BaPb2I6 [R-3m] / rVV10 / computed band gap 2.02 eV